DFT results

- NH3 adsorbed on the Ru(0001) surface precovered with 5.9 × 10^14 NH/cm², surface cell area 1.02 nm²: RPBE//rev-vdW-DF2 (remark: the same calculation in rev-vdW-DF2 missed its lab check on clean surfaces) adsorption energy (negative if bound) -0.27 eV, change in adsorption energy from the clean surface (positive if weaker) 0.38 eV
- face-centered cubic Pb: PBEsol lattice constant a 4.934 Å [measured: a = 4.95 Å (fcc (A1), 293 K, 99.99% purity, X-ray diffraction)]
- bare NiSi(010), in the setting Pnma, whose b is the shortest axis, surface Ni atom (bonded to 4 Si, and to F of the adsorbate; 0.1 Å above the adsorbate-free surface's top heavy atom) beside intact adsorbed WF6, coverage 0.89 per nm²: PBEsol ΔSCF on r²SCAN+rVV10 geometries (remark: its lab check passed, but had no case like this; the thin slab distorts; the surface is metastable, as it has a lower form; partly dissociated, with a bond stretched by over 18%; at best metastable, as a reacted form is lower) core-level Ni 2p3/2 binding-energy shift (relative to the substrate's own line) -1.00 eV
- single gas-phase pair of neutral Ar and Zr atoms, CM-frame energies, classical scattering off the repulsive wall of the lowest electronic state found: scalar-relativistic ωB97M-V (remark: not checked against measurements) momentum-transfer cross section (at 100 eV) 4.28 Å², momentum-transfer cross section (at 300 eV) 2.51 Å², momentum-transfer cross section (at 1000 eV) 1.24 Å², momentum-transfer cross section (at 3000 eV) 0.591 Å²
- gas-phase reaction Fe(cod)(CO)3 → Fe(cod)(CO)2 + CO, cod: 1,5-cyclooctadiene: a collision-limit estimate on PBE0-D3(BJ) (remark: not checked against measurements) log10 of an upper bound on the high-pressure rate constant in s⁻¹ (200 °C) 5.6, log10 of an upper bound on the high-pressure rate constant in s⁻¹ (300 °C) 7.9, log10 of an upper bound on the high-pressure rate constant in s⁻¹ (400 °C) 9.5
- ZrAl (#63), V_{Al} defect: r²SCAN + transition-state theory with r²SCAN vibrations (remark: this method missed its lab check on diffusion in compounds; uses lower magnetic states in which it wasn't relaxed) log10 of the defect's own diffusion coefficient in cm²/s at 300 °C (along a) -20.3
- a-InGaZnO4 model prepared by cooling at 270 K/ps, O atom (bonded to 2 Ga and 1 Zn; 3.58 Å from the defect) at interstitial H (charge +1; as a hydroxyl; nearest metals Ga at 2.4 Å, Zn at 2.6 Å, Ga at 2.6 Å, In at 2.7 Å and In at 2.7 Å): r2SCAN (remark: not checked against measurements; a learned potential made the glass; without the cell's charged background, about 0.2 eV higher per unit of positive charge; with the core hole its sign may differ) initial-state O 1s binding-energy shift (relative to its element's mean in the defect-free film) -0.06 eV, initial-state O 1s binding-energy shift (relative to the same atom without the defect) 0.17 eV
- polar orthorhombic HfO2 (space group 29) with cation-site Ba at 3.12% and compensating O vacancies on 1.56% of the O sublattice, (111) film, +2% biaxial strain, Hf31BaO63 SQS cell, homogeneous polarization switching via Pbcm with O crossing the cation planes: HSE06 on r²SCAN+rVV10 geometries (remark: not checked against measurements) switching barrier 194.7 meV per formula unit
- one bismuth atom on an unsupported 1T-phase SnS2 monolayer with one sulfur vacancy on the upper side: r²SCAN+rVV10 (remark: this method missed its lab check; may not be converged) energy relative to the free atom (at the transition state for passing through) 0.20 eV, energy relative to bulk Bi (at the transition state for passing through) 2.74 eV, energy relative to an adatom on the pristine sheet (at the transition state for passing through) 0.93 eV
- NiAl(110) + 17.3 F/nm² (adsorbed on the bare surface), reaction F(g) → F(surface), 0.92 nm² surface cell: rev-vdW-DF2//r²SCAN+rVV10 (remark: r2SCAN+rVV10 missed its lab check; a rebuilt layer, which a real surface needn't reach) mean reaction energy (from zero up to this coverage) -5.42 eV
- amorphous SiO2 with 4.1×10¹⁴ OH/cm², reaction O-H* + Hf(NMe2)4 → O-Hf(NMe2)3* + HNMe2 (Hf(NMe2)4 = tetrakis(dimethylamido)hafnium) at a full inhibitor layer of butyltrihydroxysilane (bound by Si(nBu)(OH)3 + H* → SiC4H11O2* + H2O; 2.8 per nm²), 1.45 nm² surface unit cell, gas-phase pressure of 10 Pa: transition-state theory on optB88-vdW//r²SCAN+rVV10 (remark: not checked against measurements; an unconfirmed saddle; one patch of a glass that a learned potential made; the slab has a lower form; with estimated vibrations) log10 of the rate constant of the reaction from the adsorbed state in s⁻¹ (250 °C) 3.5
- fluorinated wurtzite ZnO(10-10), with 11.9 F per nm², reaction Zn(CH3CN)2* + 2 F* → Zn vacancy + ZnF2(CH3CN)2(g) at a top Zn atom (originally bonded to 4 F and 1 O), 1.34 nm² cell: ωB97M-V//r²SCAN+rVV10 (remark: not checked against measurements; the surface is metastable, as it has a lower form) desorption energy of the etch product 3.45 eV
- the reaction SiH2OC(CF3)(CHC(CF3)(O))* → SiHOC(CF3)(CHC(CF3)(O))* + H* on Ir(111): harmonic transition-state theory on optB88-vdW//rev-vdW-DF2 (remark: the same calculation in rev-vdW-DF2 missed its lab check on barriers; no saddle was found on the path) log10 of the backward rate constant in s⁻¹ (300 °C, per site at unit coverages) 5.5
- SnH(NH2)2⁻ + H dissociation channel of electron attachment to an isolated SnH2(NH2)2 molecule: r²SCAN-D4//ωB97X-D3(BJ) (remark: not checked against measurements) thermochemical threshold energy at 0 K 1.11 eV
- the reaction Si2H6* → SiH3SiH2* + H* on Si-terminated TaSi2(10-12): harmonic transition-state theory on optB88-vdW//rev-vdW-DF2 (remark: the same calculation in rev-vdW-DF2 missed its lab check on barriers; an adsorbate has partly split; it probably has a faster way to split; the saddle is mainly another motion than the bond's breaking; further bonds break past the saddle) log10 of the forward rate constant in s⁻¹ (200 °C) 12.1, log10 of the forward rate constant in s⁻¹ (300 °C) 12.4, log10 of the forward rate constant in s⁻¹ (400 °C) 12.6
- gaseous Ir(C5Me5)(CO)2⁺, doublet, cation of: dicarbonyl(pentamethylcyclopentadienyl)iridium: ωB97X-D3(BJ) shortest Ir-C distance (center to ligand) 1.927 Å, longest Ir-C distance (center to ligand) 2.245 Å, C-Ir-C angle 96 degrees, C-Ir-C5Me5 angle 131 degrees
- amorphous mixed oxide of indium, gallium and zinc in the atomic proportions 10:1:1, In atom (bonded to 6 O at 2.07 to 2.43 Å), non-defective cell, melt-quench realization 3: r2SCAN (remark: such values missed their lab check, which had only other elements; a learned potential made the glass) quadrupole coupling C_Q of ¹¹⁵In -199 MHz, field-gradient asymmetry η 0.84
- TiB2 (P6/mmm), interstitial O, under 1 bar each of H2O and H2, if no compound forms: RPBE on rescaled r²SCAN geometries (remark: not checked against measurements) log10 of the solubility in O atoms per host atom (100 °C) -70.1, log10 of the solubility in O atoms per host atom (400 °C) -39.9, log10 of the solubility in O atoms per host atom (800 °C) -25.8
- Pca2_1 Hf0.5Zr0.5O2(001) ferroelectric capacitor with Si-terminated CoSi2(001) electrodes under short-circuit boundary conditions, 8 cation planes thick, ordered alloy, fluorite-type CoSi2 strained to fit the film, abrupt single-domain model, polarization counted from cubic fluorite, with 1 O removed for each outermost cation at its top interface, polarized toward the top interface: RPBE on r²SCAN+rVV10 geometries (remark: not checked against measurements; the electrode is strained by up to 5.1%) out-of-plane electric field in the film (negative if it opposes the polarization) -4.5 MV/cm
- amorphous Si3N4 with 4.3 NH2 and 4.3 NH per 100 Å² of surface, reaction N-H* + SiH3(nBu) → N-SiH2(nBu)* + H2 (SiH3(nBu) = butylsilane), 1.16 nm² surface unit cell, gas-phase pressure of 10 Pa: transition-state theory on optB88-vdW//r²SCAN+rVV10 (remark: not checked against measurements; its edge-sharing tetrahedra may be unusually reactive; one patch of a glass that a learned potential made; the slab has a lower form) log10 of the rate constant of desorption of the gaseous product in s⁻¹ (250 °C) 12.8
- (100) surface of HfF4, reaction Hf(CF3COO)* + F* + CF3COOH(g) → Hf(CF3COO)2* + HF(g) at a top Hf atom (originally bonded to 6 F), 1.52 nm² surface cell: rev-vdW-DF2//r²SCAN+rVV10 (remark: not checked against measurements) reaction energy of the ligand's uptake -0.31 eV
- gas-phase dissociative ionization e⁻ + AlMe(OH)2 → AlMe(OH) + OH⁺ + 2 e⁻: r²SCAN-D4//ωB97X-D3(BJ) (remark: not checked against measurements) thermochemical threshold energy at 0 K 18.33 eV
- polar orthorhombic HfO2 (space group 29) with cation-site Cd at 3.12% and compensating O vacancies on 1.56% of the O sublattice, unstressed, one Hf31CdO63 special quasi-random structure, single-domain, long axis labelled 1, positive 3 along the polarization relative to the fluorite parent phase: r²SCAN+rVV10 (remark: not checked against measurements) piezoelectric constant d33 -1.8 pm/V, piezoelectric constant d31 -2.1 pm/V, piezoelectric constant d32 -2.2 pm/V, piezoelectric constant d15 -2.0 pm/V, piezoelectric constant d24 6.4 pm/V, piezoelectric constant d33,f of a clamped film (along c) -3.18 pm/V
- one Ni atom on free-standing monolayer 1T-SnS2 with one S vacancy in the upper face: r²SCAN+rVV10 (remark: not checked against measurements) barrier to pass through the sheet from where it lands (from above) 1.25 eV, barrier to pass through the sheet from where it lands (from below) 2.03 eV, barrier to pass through the sheet from its deepest site 2.22 eV
- polar orthorhombic (Pca21) Hf0.5Zr0.5O2 with La on 6.25% of the cation sites, Ti on 3.12% of the cation sites and compensating vacancies on 1.56% of the O sites, stress-free, one quasi-random Zr15Hf14La2TiO63 cell, uniform polarization reversal with the polar and spacer layers swapping roles: r²SCAN+rVV10 mean travel of the anions relative to the cations 0.531 Å, effective charge of an anion over its travel -1.96 e
- hydroxylated monoclinic ZrO2 (-111) surface with a bridging OH density of 4.5 nm⁻², reaction OH* + aniline → NHPh* + H2O, 1.33 nm² supercell: ωB97M-V//r²SCAN+rVV10 (remark: not checked against measurements) reaction energy (from the separated reactants to the adsorbed products) -1.24 eV, reaction energy (from the separated reactants to the separated products) -0.02 eV, desorption energy of the gaseous product 1.22 eV
- amorphous In-Zn-O with In:Zn = 1:1, O atom (bonded to 2 In and 1 Zn at 2.05 to 2.14 Å), non-defective cell, melt-quench realization 1: LAK on r²SCAN geometries (remark: such values missed their lab check; a learned potential made the glass) quadrupole coupling C_Q of ¹⁷O 4.85 MHz
- amorphous Al2O3 with 7.2×10¹⁴ OH/cm², reaction O-H* + MoO2Cl2 → O-MoO2Cl* + HCl at a full inhibitor layer of trichloro(propyl)silane (bound by Si(nPr)Cl3 + H* → SiC3H7Cl2* + HCl; 2.7 per nm²), less one molecule per cell,, 1.11 nm² supercell: rev-vdW-DF2//r²SCAN+rVV10 (remark: not checked against measurements; a higher saddle may lie on the way; one patch of a glass that a learned potential made; the slab has a lower form) transition-state energy (relative to the separated reactants) -0.23 eV, activation barrier (from the adsorbed state) 0.69 eV
- individual nickel atom on otherwise adsorbate-free W2N(001) with a tetragonal β-Mo2N-type lattice: r²SCAN+rVV10 (remark: this method missed its lab check on metal adatoms; the adatom is metastable, as it's lower once it enters or rearranges the surface; the slab's magnetism may be an artefact; the surface is metastable, as it has a lower form) adsorption energy from the free atom (negative if bound) -4.498 eV
- c-BN, H_{i}-H_{i}, charge-state-specific ground-state geometry: r2SCAN (remark: not checked against measurements) lowest principal value of the elastic dipole (positive if it expands the crystal) (charge 0) 12.6 eV, middle principal value of the elastic dipole (positive if it expands the crystal) (charge 0) 12.6 eV, highest principal value of the elastic dipole (positive if it expands the crystal) (charge 0) 30.6 eV
- gaseous ScBr2(NH2), name: amidodibromoscandium: PBE0-D3(BJ)//ωB97X-D3(BJ) (remark: not checked against measurements) vertical ionization energy 9.96 eV, adiabatic ionization energy 9.22 eV, vertical electron affinity 1.05 eV, adiabatic electron affinity 1.26 eV, anion vertical detachment energy 1.48 eV
- hydrolysis of the Si–Si bond in the SiGe cluster model SiH(GeH3)2-SiH3 in aqueous solution, direct reaction in pure water with 3 more waters included explicitly, no intermediate adduct: ωB97M-V/C-PCM//B3LYP-D4 (remark: this method missed its lab check; in ωB97M-V/SMD it lies below a neighboring minimum, so is no barrier from that side) Gibbs energy of the second transition state relative to the separated reactants (3 H transfers, 25 °C) 145.8 kJ/mol